1. ZnC4H4O4 (C2): DFT (PBEsol) ΔHf -0.81 eV/atom